First-principles data

When (001)-oriented polar orthorhombic Hf₀.₅Zr₀.₅O₂ (space group Pca2_1) between short-circuited titanium-terminated TiN(111) electrodes (8 cation planes thick, ordered alloy, rock-salt TiN strained to fit the film, abrupt single-domain model, polarization counted from cubic fluorite, with W in place of all the outermost cations and 1 O added for each outermost cation at its top interface) is calculated with r2SCAN+rVV10 (remark: not checked against measurements; sensitive to spin; such voltages were far off in lab checks, mostly with the wrong sign), the built-in voltage (top electron barrier minus bottom, at zero displacement field) is 1.62 V.
When the point defect Ca_Ga in cubic ordered Ga₀.₂₅Al₀.₇₅P (P4̄3m) (an ordered alloy, with the pure elements as reservoirs) is calculated with HSE06 hybrid DFT (remark: not converged with the cell's size; not checked against measurements), the formation energy with Fermi level at valence band top (charge 0) is 1.49 eV.
We ran PBEsol ΔSCF on r2SCAN+rVV10 geometries on a surface Zn atom (bonded to 4 O; 1.3 Å below the adsorbate-free surface's top heavy atom) beside intact adsorbed SiH4 on hydroxylated wurtzite ZnO(0001), with 5.6 bridging OH per nm² (coverage 0.92 per nm²) (remark: its lab check passed, but had no case like this; the slab has an unscreened polarization field; the slab's own field lowers the top's lines by roughly 0.2 eV against the substrate's; its calibration, in a metal, may not carry over; at best metastable, as a reacted form is lower; a bond of the surface opens) and found that its core-level Zn 2p3/2 binding energy (from the vacuum level of the adsorbate-free surface, calibrated to one measured line) is 1024.44 eV.
We ran LAK ΔSCF on r2SCAN geometries on the O atom (of those within 4 Å) whose 1s level changes most at an O vacancy holding one H (charge -1; with two electrons trapped on metals) in amorphous In-Ga mixed oxide with a molar In-to-Ga ratio of 3:1 (remark: not checked against measurements; a learned potential made the glass; most sites may ionize in a larger cell; some sites aren't minima in HSE06; some sites include a lasting rearrangement of the glass; most sites are probably less stable than at charge +1) and found that its scatter (1σ) of the core-level O 1s binding-energy shift (over 18 sites) is 0.44 eV.
We ran ωB97M-V//r2SCAN+rVV10 on the reaction La(OH)2* + F* + H2O(g) → La(OH)3* + HF(g) at a top La atom (originally bonded to 9 F) on LaF₃(0001) (1.33 nm² cell) (remark: not checked against measurements) and found that its reaction energy of the ligand's uptake is 0.71 eV.
When the reaction Si-H* + BCl3 → Si-Cl* + BHCl2 (ligand's swap with surface hydrogen) on Si(100)-(2×1) with a monolayer of hydrogen (one H on every dimerized Si) (1.18 nm² cell) is calculated with r2SCAN+rVV10, the Si-Cl distance at the transition state (a bond that the reaction forms) is 2.67 Å, the B-H distance at the transition state (a bond that the reaction forms) is 1.28 Å, the Si-H distance at the transition state (a bond that the reaction breaks) is 1.73 Å and the B-Cl distance at the transition state (a bond that the reaction breaks) is 1.89 Å.
We ran r2SCAN ΔSCF on r2SCAN+rVV10 geometries on a surface Al atom (bonded to 3 N, and to F of the adsorbate; 0.1 Å below the adsorbate-free surface's top heavy atom) beside intact adsorbed octafluorocyclobutane on bare AlN (101̄0) substrate (coverage 1.08 per nm²) (remark: its lab check passed, but had no case like this) and found that its core-level Al 2p3/2 binding-energy shift (relative to the substrate's own line) is 0.90 eV, its initial-state part of the Al 2p3/2 shift (relative to the substrate's own line) is 0.69 eV and its final-state (screening) part of the Al 2p3/2 shift (relative to the substrate's own line) is 0.21 eV.
We ran r2SCAN+rVV10 on interstitial Mo in Bi3SbTe6 (R-3m) (an ordered alloy) (remark: the spin is unsure; a lower state may be missing) and found that its unpaired electrons (charge +3) is 3 and its local moment on the Mo atom (charge +3, in its PAW sphere) is 2.42 μB.
We ran r2SCAN molecular dynamics on a knocked-on oxygen atom in InGaZnO₄ (layered, Ga/Zn-ordered structure, axes b < a < c, bonded to 3 In and 1 Zn, 182-atom cell at 0 K, kicked along [-0.12 -1 0.98], 48° from pointing at a bonded neighbour, on a line that passes 0.6 Å from the Ga atom 4.5 Å ahead) and found that its farthest excursion of the struck atom (after a recoil of 11.9 eV) is 2.22 Å, its farthest excursion of the struck atom (after a recoil of 14.3 eV) is 2.87 Å and its farthest excursion of the struck atom (after a recoil of 17.2 eV) is 4.89 Å.
We ran PBEsol on HSE06 geometries on the F_O–Sc_Mg complex in rock-salt MgO (charge +1, spin 1/2, about C2v symmetry, nucleus: Sc with 5 O at 2.12 to 2.20 Å and 1 F at 2.26 Å, part of the defect and with the most spin) and found that its net spin on the atom (in its Voronoi cell) is 0.503 electrons.
When the reaction Si-CH3 + H2S → Si-SH + CH4 of one molecule with one Si-CH3 bond in porous OSG low-k dielectric (SiCOH) with Si:CH3 = 3:2 (represented by Si₂₇C₁₈O₄₅H₅₄) (at the bond with the lowest transition state found) is calculated with r2SCAN+rVV10 (remark: barely checked against measurements; the glass is a bond-switching model; probably about 0.2 eV too low, to judge by coupled cluster on molecules), the activation barrier (from the molecule's lowest state beside the bond) is 2.38 eV.
When the sublimation 1/2 Al2(CH2SiMe3)4(OSiMe3)2(s) → AlC11H31OSi3(g) (CH2SiMe3 has SMILES C[Si](C)(C)[CH2-]) (molecular crystal, space group P-1, 2 formula units per primitive cell, hypothetical packing copied from the In analogue) is calculated with rev-vdW-DF2 (remark: this method missed its lab check on differences between like compounds; this functional's sublimation energies depend on the pseudopotentials), the static sublimation energy (no vibrations) is 183.5 kJ/mol and the sublimation enthalpy at 298 K (estimated as the static energy minus 2RT) is 178.5 kJ/mol.
When an O atom (bonded to 2 In and 1 Ga; 3.67 Å from the defect) at an O vacancy (charge 0; the missing O was bonded to 2 In and 1 Ga; nearest metals In at 1.5 Å, In at 1.8 Å, Ga at 2.2 Å, In at 3.6 Å and Ga at 3.7 Å) in In-Ga-Zn oxide (amorphous, 3:2:1 metal atomic ratio) is calculated with r2SCAN meta-GGA (remark: not checked against measurements; a learned potential made the glass; the structure isn't a minimum in HSE06; with the core hole its sign may differ), the initial-state O 1s binding-energy shift (relative to its element's mean in the defect-free film) is -0.70 eV and the initial-state O 1s binding-energy shift (relative to the same atom without the defect) is 0.22 eV.
We ran rev-vdW-DF2 on SiH₂Cl₂ on clean Nb(110) (coverage 0.81 per nm², intact) (remark: the same calculation in r2SCAN+rVV10 missed its lab check; at best metastable, as a reacted form is lower in r2SCAN+rVV10) and found that its adsorption energy (negative if bound) is -2.06 eV.
When an O atom (bonded to 2 In and 2 Zn; 3.23 Å from the defect) at an O vacancy (charge 0; the missing O was bonded to 1 In and 3 Zn; nearest metals In at 1.7 Å, Zn at 1.8 Å, Zn at 2.1 Å, Zn at 2.5 Å and In at 3.3 Å) in amorphous In-Zn mixed oxide with a molar In-to-Zn ratio of 1:3 is calculated with HSE06 on r2SCAN geometries (remark: such values missed their lab check; a learned potential made the glass; it may ionize in a larger cell; the sign means little, as η is near 1), the quadrupole coupling C_Q of ¹⁷O is -2.40 MHz.
When O diffusion along the coincidence interface of Al(111) with Ti-terminated TiN(111) (matched at 13:12 surface cells, rotated by 16.1°, TiN strained by -1.7% and -1.7%) is calculated with DFT (PBEsol) (remark: the same calculation in r2SCAN missed its lab check; an idealized interface), the activation energy including any defect formation (along [-101]) is 0.95 eV, the activation energy including any defect formation (along [1-21]) is 0.95 eV, the activation energy in the easiest direction minus the bulk's is -0.09 eV and the activation energy in the easiest direction minus the bulk's, plus the segregation energy is -0.52 eV.